DFT results

Task: estimate the HSE06 result for a neutral Zr-on-In antisite (Zr_In) (site 1 of 2) in Zr3In (P63/mmc) (32-atom cell) (remark: doubtful: the average over energy may be far from the value at the Fermi level itself, and can even change the other way).
Answer: density of states within about 0.4 eV of the Fermi energy 0.742 states/eV per atom

Task: estimate the r2SCAN result for a neutral Ca-on-In antisite (Ca_In) (10-fold site) in CaCu4In8 (C2/m) (26-atom cell).
Answer: density of states within about 0.4 eV of the Fermi energy 0.307 states/eV per atom

Task: estimate the SOGGA11 result for Pt2Te3 (R-3c).
Answer: density of states within about 0.4 eV of the Fermi energy 0.468 states/eV per atom

Q: What does mBEEF give for a neutral Hf-on-Pt antisite (Hf_Pt) in MgHfPtPd (F-43m) (32-atom cell)?
A: The density of states within about 0.4 eV of the Fermi energy is 0.603 states/eV per atom.

Task: estimate the OFR2 result for Pd3AuSb8 (R-3).
Answer: density of states within about 0.4 eV of the Fermi energy 0.355 states/eV per atom

Q: What does OFR2 give for Mg2La4HgSn (Pmmm) (remark: doubtful: the cell isn't fully relaxed)?
A: The density of states within about 0.4 eV of the Fermi energy is 0.952 states/eV per atom.

Task: estimate the vdW-DF result for Zn substituting for Au (Zn_Au) in AuF2 (Cmce) (1 in 8).
Answer: density of states within about 0.4 eV of the Fermi energy 0.484 states/eV per atom

Task: estimate the HSEsol result for TiMo3S2Se6 (Cm).
Answer: density of states within about 0.4 eV of the Fermi energy 0.175 states/eV per atom